DFT results

Formula	Symmetry	Case	Functional	Calculated widest gap in the density of states around EF [eV]	Calculated ε(lowest unoccupied) − ε(highest occupied) [eV]
HgInPSe	R3m, no. 160	substitutional gallium impurity at the indium site (Ga_In), dopant: Ga, 14.3%	HSE06 hybrid DFT	0.634	0.634